DFT results

DFT-r2SCAN gives Heusler FeRu2Si a reflectance at 450 nm of 60 %, a reflectance at 550 nm of 54 %, a reflectance at 633 nm of 54 % and a reflectance at 650 nm of 54 %.

DFT-r2SCAN predicts that Pd7MgSi2 (I4/mmm) has a reflectance at 450 nm of 54 %, a reflectance at 550 nm of 60 %, a reflectance at 633 nm of 62 % and a reflectance at 650 nm of 62 %.

DFT-r2SCAN gives InPt2Ca2Ge3 (Cm) a reflectance at 450 nm of 47 %, a reflectance at 550 nm of 47 %, a reflectance at 633 nm of 46 % and a reflectance at 650 nm of 46 %.

DFT-r2SCAN predicts that In2Rh2Zr (P-3m1) has a reflectance at 450 nm of 49 %, a reflectance at 550 nm of 45 %, a reflectance at 633 nm of 49 % and a reflectance at 650 nm of 50 %.

DFT-r2SCAN predicts that Rh5BaSi3 (Cmcm) has a reflectance at 450 nm of 54 %, a reflectance at 550 nm of 53 %, a reflectance at 633 nm of 55 % and a reflectance at 650 nm of 55 %.

DFT-r2SCAN predicts that Cu4Au3Zn2 (P-1) has a reflectance at 450 nm of 48 %, a reflectance at 550 nm of 70 %, a reflectance at 633 nm of 85 % and a reflectance at 650 nm of 87 %.

DFT-r2SCAN predicts that Ga4Co5Fe (P4/mmm) has a reflectance at 450 nm of 51 %, a reflectance at 550 nm of 52 %, a reflectance at 633 nm of 51 % and a reflectance at 650 nm of 51 %.

DFT-r2SCAN predicts that SrIrGe2Si (I4mm) has a reflectance at 450 nm of 41 %, a reflectance at 550 nm of 54 %, a reflectance at 633 nm of 64 % and a reflectance at 650 nm of 65 %.

DFT-r2SCAN predicts that CoMg2 (I4/mcm) has a reflectance at 450 nm of 54 %, a reflectance at 550 nm of 55 %, a reflectance at 633 nm of 52 % and a reflectance at 650 nm of 51 %.

DFT-r2SCAN gives GaCuCa (Imm2) a reflectance at 450 nm of 56 %, a reflectance at 550 nm of 60 %, a reflectance at 633 nm of 62 % and a reflectance at 650 nm of 63 %.

DFT-r2SCAN predicts that Ir4Sr2GeSb3 (P-4m2) has a reflectance at 450 nm of 41 %, a reflectance at 550 nm of 45 %, a reflectance at 633 nm of 52 % and a reflectance at 650 nm of 53 %.

DFT-r2SCAN gives CuLaPO (P4/nmm) a reflectance at 450 nm of 23 %, a reflectance at 550 nm of 27 %, a reflectance at 633 nm of 26 % and a reflectance at 650 nm of 24 %.

DFT-r2SCAN gives AuCaSi (Pnma) a reflectance at 450 nm of 49 %, a reflectance at 550 nm of 41 %, a reflectance at 633 nm of 39 % and a reflectance at 650 nm of 40 %.

DFT-r2SCAN predicts that RhNbTa14 (Cmmm) has a reflectance at 450 nm of 50 %, a reflectance at 550 nm of 53 %, a reflectance at 633 nm of 59 % and a reflectance at 650 nm of 61 %.

DFT-r2SCAN predicts that TiNbNi2Si4 (P4mm) has a reflectance at 450 nm of 49 %, a reflectance at 550 nm of 52 %, a reflectance at 633 nm of 49 % and a reflectance at 650 nm of 49 %.

DFT-r2SCAN predicts that BaGe (Cmcm) has a reflectance at 450 nm of 44 %, a reflectance at 550 nm of 40 %, a reflectance at 633 nm of 40 % and a reflectance at 650 nm of 40 %.